compound & system & functional & remark & result \\
\hline
reaction Ir(C2H4)2(Cp)* → Ir(C2H4)2* + (Cp)* on Ir(111) precovered with 5.6 NH per nm² & surface cell area 1.61 nm² & harmonic transition-state theory on r2SCAN+rVV10//rev-vdW-DF2 & the same calculation in rev-vdW-DF2 missed its lab check on clean surfaces' barriers; the layer rearranges into a lower form than its reference; counts from the reactant's rearranged layer; the search may have missed a lower arrangement of the layer; a lower path, on which other bonds change too, may exist; the saddle is mainly another motion than the bond's breaking; may be too fast, as any rise to the separated fragments isn't counted & log10 k$_{fwd}$ (s⁻¹) at 200 °C -6.7; log10 k$_{fwd}$ (s⁻¹) at 300 °C -3.4; log10 k$_{fwd}$ (s⁻¹) at 400 °C -1.1 \\
the reaction CH3CH2I* → C2H5* + I* on Mo(110) precovered with 10.7 O per nm² & 1.12 nm² cell & harmonic transition-state theory on optB88-vdW//rev-vdW-DF2 & the same calculation in rev-vdW-DF2 missed its lab check on clean surfaces' barriers; the layer has a lower arrangement that the search missed; the barrier may be too high, as the path starts above the reactants' lowest state; the layer rearranges into a higher form than its reference, and a lower one may exist & log10 k$_{fwd}$ (s⁻¹) at 200 °C 4.0; log10 k$_{fwd}$ (s⁻¹) at 300 °C 5.6; log10 k$_{fwd}$ (s⁻¹) at 400 °C 6.8; log10(k$_{rev}$/s⁻¹) at 300 °C, per site at unit coverages -5.2 \\
HCOOH(a) → CHOH(a) + O(a) on the Ru(0001) surface with a preadsorbed oxygen density of 5.9 atoms/nm² & surface cell area 1.02 nm² & harmonic transition-state theory on optB88-vdW//rev-vdW-DF2 & the same calculation in rev-vdW-DF2 missed its lab check on clean surfaces' barriers; the barrier may be too high, as the path starts above the reactants' lowest state & log10 k$_{fwd}$ (s⁻¹) at 200 °C -0.6; log10 k$_{fwd}$ (s⁻¹) at 300 °C 1.6; log10 k$_{fwd}$ (s⁻¹) at 400 °C 3.1; log10(k$_{rev}$/s⁻¹) at 300 °C, per site at unit coverages 5.6 \\
CF$_3$CCHC(CF$_3$)O(ads) → CF$_3$CCHC(CF$_2$)O(ads) + F(ads) on Al/Cu-terminated θ-CuAl$_2$(101) & - & harmonic transition-state theory on RPBE//rev-vdW-DF2 & - & log10 k$_{fwd}$ (s⁻¹) at 200 °C 9.7; log10 k$_{fwd}$ (s⁻¹) at 300 °C 10.2; log10 k$_{fwd}$ (s⁻¹) at 400 °C 10.6; log10(k$_{rev}$/s⁻¹) at 300 °C, per site at unit coverages 1.4 \\
reaction Ti(N(CH3)2)* + H* → Ti* + HN(CH3)2* on Si/Ti-terminated Ti5Si3(0001) & - & harmonic transition-state theory on rev-vdW-DF2 & this method missed its lab check on barriers; the program warned about an electronic state; the saddle is only one stage's, and another may be higher; DFT didn't follow the whole path & log₁₀(k$_1$/s⁻¹), forward step, per site with θ = 1 for each adsorbed reactant, T = 200 °C -7.8; log₁₀(k$_1$/s⁻¹), forward step, per site with θ = 1 for each adsorbed reactant, T = 300 °C -4.0; log₁₀(k$_1$/s⁻¹), forward step, per site with θ = 1 for each adsorbed reactant, T = 400 °C -1.4; log10(k$_{rev}$/s⁻¹) at 300 °C, per site at unit coverages 10.9 \\
elementary step Rh(CH$_2$CHCH$_2$)(CO)$_2$* → Rh(CH$_2$CHCH$_2$)(CO)* + CO* on Rh(111) at an O precoverage of 7.9 nm⁻² & surface cell area 1.01 nm² & harmonic transition-state theory on rev-vdW-DF2 & this method missed its lab check on clean surfaces' barriers; the layer rearranges into a higher form than its reference, and a lower one may exist; the saddle has no imaginary mode on a rigid slab; the search may have missed a lower arrangement of the layer; may be too fast, as any rise to the separated fragments isn't counted & log10 k$_{fwd}$ (s⁻¹) at 200 °C 7.3; log10 k$_{fwd}$ (s⁻¹) at 300 °C 8.3; log10 k$_{fwd}$ (s⁻¹) at 400 °C 9.0 \\
reaction Si3H8* → SiH3SiH2* + SiH3* on Si-terminated IrSi(011) (axes b < a < c) precovered with 2.5 CH2CHCH2 per nm² & surface cell area 1.57 nm² & harmonic transition-state theory on rev-vdW-DF2 & this method missed its lab check on clean surfaces' barriers; it may split as it lands; the layer rearranges into a higher form than its reference, and a lower one may exist; the path may rise further; only an estimate, as no saddle converged; further bonds break past the saddle & log10 k$_{fwd}$ (s⁻¹) at 200 °C 4.2; log10 k$_{fwd}$ (s⁻¹) at 300 °C 5.5; log10 k$_{fwd}$ (s⁻¹) at 400 °C 6.4 \\
dissociation of adsorbed SiH$_3$N(CH$_3$)$_2$ into SiH$_2$N(CH$_3$)$_2$* and H* on Si-terminated TaSi$_2$(10-12) bearing 3.9 N(CH$_3$)$_2$ per nm² & surface cell area 1.53 nm² & harmonic transition-state theory on rev-vdW-DF2 & this method missed its lab check on clean surfaces' barriers; an adsorbed state may be short-lived; it may split as it lands; the layer rearranges into a higher form than its reference, and a lower one may exist; no saddle, as the path falls straight to the products; may be too fast, as any rise to the separated fragments isn't counted & log10 k$_{fwd}$ (s⁻¹) at 200 °C 10.7; log10 k$_{fwd}$ (s⁻¹) at 300 °C 10.5; log10 k$_{fwd}$ (s⁻¹) at 400 °C 10.4 \\
reaction NiCp(NO)* → Ni(Cp)* + NO* on Ni/Si-terminated NiSi(111) precovered with 4.3 I per nm² & surface cell area 1.16 nm² & harmonic transition-state theory on rev-vdW-DF2 & this method missed its lab check on clean surfaces' barriers; the layer rearranges into a higher form than its reference, and a lower one may exist; a lower path, on which other bonds change too, may exist; may be too fast, as any rise to the separated fragments isn't counted & log10 k$_{fwd}$ (s⁻¹) at 200 °C 4.2; log10 k$_{fwd}$ (s⁻¹) at 300 °C 5.6; log10 k$_{fwd}$ (s⁻¹) at 400 °C 6.6; log10(s$_r$) at 300 °C, with s$_r$ the reactive sticking coefficient without blocking by the layer 0.0 \\
reaction Hf(cyclo[CCHCHCHCH])(NH)Cl* → Hf(NH)Cl* + cyclo[CCHCHCHCH]* on Hf/N-terminated HfN(100) & - & harmonic transition-state theory on r2SCAN+rVV10//rev-vdW-DF2 & the same calculation in rev-vdW-DF2 missed its lab check on barriers; the saddle has no imaginary mode on a rigid slab; a much lower path may exist; DFT didn't follow the whole path & log10 k$_{fwd}$ (s⁻¹) at 200 °C -11.9; log10 k$_{fwd}$ (s⁻¹) at 300 °C -7.4; log10 k$_{fwd}$ (s⁻¹) at 400 °C -4.3; log10(k$_{rev}$/s⁻¹) at 300 °C, per site at unit coverages 0.8 \\
Rh(CH$_2$CHCH$_2$)(CO)$_2$(ad) → Rh(CH$_2$CHCH)(CO)$_2$(ad) + H(ad) on Al/Rh-terminated RhAl(110) precovered with 15.8 × 10¹⁴ Al atoms/cm² & surface cell area 1.01 nm² & harmonic transition-state theory on rev-vdW-DF2 & this method missed its lab check on clean surfaces' barriers; the surface itself rearranges; may be too fast, as any rise to the separated fragments isn't counted & log10 k$_{fwd}$ (s⁻¹) at 200 °C -5.1; log10 k$_{fwd}$ (s⁻¹) at 300 °C -1.9; log10 k$_{fwd}$ (s⁻¹) at 400 °C 0.3; log10 of the probability of reaction per surface impingement from the gas at 300 °C -3.2 \\
reaction Al(Me-amd)* → Al* + Me-amd* on Al/Cu-terminated η2-CuAl(001) (axes b < c < a) & Me-amd: N,N'-dimethylacetamidinate & harmonic transition-state theory on rev-vdW-DF2 & this method missed its lab check on barriers; the barrier may be far too high, as the path may not begin at the reactant's lowest pose; DFT didn't follow the whole path & log10 k$_{fwd}$ (s⁻¹) at 200 °C 8.3; log10 k$_{fwd}$ (s⁻¹) at 300 °C 9.3; log10 k$_{fwd}$ (s⁻¹) at 400 °C 10.0; log10(k$_{rev}$/s⁻¹) at 300 °C, per site at unit coverages 5.1 \\
reaction AlH(CH$_3$)$_2$Cl* + NiCl* → Al(CH$_3$)$_2$Cl* + NiHCl* on the Al-terminated NiAl(100) surface & - & harmonic transition-state theory on r2SCAN+rVV10//rev-vdW-DF2 & the same calculation in rev-vdW-DF2 missed its lab check on barriers; a bond is so stretched that an adsorbate may be little more than its pieces; further bonds break past the saddle & log₁₀(k$_1$/s⁻¹), forward step, per site with θ = 1 for each adsorbed reactant, T = 200 °C 5.4; log₁₀(k$_1$/s⁻¹), forward step, per site with θ = 1 for each adsorbed reactant, T = 300 °C 6.9; log₁₀(k$_1$/s⁻¹), forward step, per site with θ = 1 for each adsorbed reactant, T = 400 °C 8.0 \\
loss of one N atom from adsorbed NH$_2$N to the Pt(111) surface, leaving NH$_2$* and N* & - & harmonic transition-state theory on r2SCAN+rVV10//rev-vdW-DF2 & the same calculation in rev-vdW-DF2 missed its lab check on barriers & log10 k$_{fwd}$ (s⁻¹) at 200 °C 1.6; log10 k$_{fwd}$ (s⁻¹) at 300 °C 3.6; log10 k$_{fwd}$ (s⁻¹) at 400 °C 5.0; log10(k$_{rev}$/s⁻¹) at 300 °C, per site at unit coverages -2.2 \\
reaction TiCpCl3* → TiCpCl2* + Cl* on Si-terminated C54-TiSi2(111) precovered with 7.3 CH3 per nm² & surface cell area 1.36 nm² & harmonic transition-state theory on r2SCAN+rVV10//rev-vdW-DF2 & the same calculation in rev-vdW-DF2 missed its lab check on clean surfaces' barriers; the surface itself rearranges; the layer rearranges into a lower form than its reference; the barrier may be too high, as the path starts above the reactants' lowest state; counts from the reactant's rearranged layer; the top may be too high, as its layer is in a higher form than the reactant's; may include a further rebuilding of the surface; may be too fast, as any rise to the separated fragments isn't counted & log10 k$_{fwd}$ (s⁻¹) at 200 °C 1.3; log10 k$_{fwd}$ (s⁻¹) at 300 °C 3.2; log10 k$_{fwd}$ (s⁻¹) at 400 °C 4.5 \\
reaction Ni(iPr-dad)2* → Ni(iPr-dad)* + iPr-dad* on Al-terminated Ni2Al3(10-11) & iPr-dad: 1,4-diisopropyl-1,4-diazabutadiene & harmonic transition-state theory on r2SCAN+rVV10//rev-vdW-DF2 & the same calculation in rev-vdW-DF2 missed its lab check on barriers; may include the slab's own magnetism; the path may rise further; only an estimate, as no saddle converged & log10 k$_{fwd}$ (s⁻¹) at 200 °C 2.4; log10 k$_{fwd}$ (s⁻¹) at 300 °C 4.1; log10 k$_{fwd}$ (s⁻¹) at 400 °C 5.3; log10 of the probability of reaction per surface impingement from the gas at 300 °C 0.0 \\
the reaction Si(CH3)2(N(C(CH3)(NCH3))(CH3))* → Si(CH3)(N(C(CH3)(NCH3))(CH3))* + CH3* on Co(0001) & - & harmonic transition-state theory on optB88-vdW//rev-vdW-DF2 & the same calculation in rev-vdW-DF2 missed its lab check on barriers & log10 k$_{fwd}$ (s⁻¹) at 200 °C 4.9; log10 k$_{fwd}$ (s⁻¹) at 300 °C 6.3; log10 k$_{fwd}$ (s⁻¹) at 400 °C 7.2; log10(k$_{rev}$/s⁻¹) at 300 °C, per site at unit coverages 6.4 \\
reaction Co(tmeda)Cl2* → CoCl2* + tmeda* on Co/Si-terminated CoSi(100) precovered with 14.1 Si per nm² & 1.56 nm² cell, tmeda: tetramethylethylenediamine & harmonic transition-state theory on RPBE//rev-vdW-DF2 & the surface itself rearranges; an adsorbed state may be short-lived; a lower path, on which other bonds change too, may exist; only an estimate, as no saddle converged; may be too fast, as any rise to the separated fragments isn't counted; further bonds break past the saddle & log10 k$_{fwd}$ (s⁻¹) at 200 °C 10.7; log10 k$_{fwd}$ (s⁻¹) at 300 °C 11.3; log10 k$_{fwd}$ (s⁻¹) at 400 °C 11.7 \\
the reaction CCHNH* → CCHN* + H* on Co/Si-terminated CoSi2(110) & - & harmonic transition-state theory on RPBE//rev-vdW-DF2 & - & log10 k$_{fwd}$ (s⁻¹) at 200 °C 1.2; log10 k$_{fwd}$ (s⁻¹) at 300 °C 3.3; log10 k$_{fwd}$ (s⁻¹) at 400 °C 4.8; log10(k$_{rev}$/s⁻¹) at 300 °C, per site at unit coverages 4.1 \\
the reaction Ru(Me-amd)2(CO)2* → Ru(CH3NC(CH3)NCH2)(Me-amd)(CO)2* + H* on Al-terminated RuAl(100) precovered with 4.3 C2H5 per nm² & 1.61 nm² cell, Me-amd: N,N'-dimethylacetamidinate & harmonic transition-state theory on optB88-vdW//rev-vdW-DF2 & the same calculation in rev-vdW-DF2 missed its lab check on clean surfaces' barriers; may be too fast, as any rise to the separated fragments isn't counted & log10 k$_{fwd}$ (s⁻¹) at 200 °C -5.7; log10 k$_{fwd}$ (s⁻¹) at 300 °C -3.1; log10 k$_{fwd}$ (s⁻¹) at 400 °C -1.3; log10(s$_r$) at 300 °C, with s$_r$ the reactive sticking coefficient without blocking by the layer -12.6 \\
reaction Si2H6* → 2 SiH3* on Si-terminated tetragonal WSi2(112) precovered with 4.8 CH3 per nm² & surface cell area 1.24 nm² & harmonic transition-state theory on rev-vdW-DF2 & this method missed its lab check on clean surfaces' barriers; the barrier may be too high, as the path starts above the reactants' lowest state; the layer rearranges into a higher form than its reference, and a lower one may exist & log10 k$_{fwd}$ (s⁻¹) at 200 °C -7.0; log10 k$_{fwd}$ (s⁻¹) at 300 °C -3.8; log10 k$_{fwd}$ (s⁻¹) at 400 °C -1.5; log10(k$_{rev}$/s⁻¹) at 300 °C, per site at unit coverages -1.3; log10(s$_r$) at 300 °C, with s$_r$ the reactive sticking coefficient without blocking by the layer -17.2 \\